Calculated properties

In-substituted wurtzite Zn0.67Mg0.33O (cation-site fraction 4.17%) with compensating cation vacancies (cation-site fraction 2.08%), stress-free, one quasi-random Zn29Mg16In2O48 cell, single domain | HSE06 hybrid DFT (remark: the same calculation in r2SCAN+rVV10 missed its lab check) | piezoelectric coefficient d31 -12.5 pm/V | piezoelectric coefficient d15 -8.6 pm/V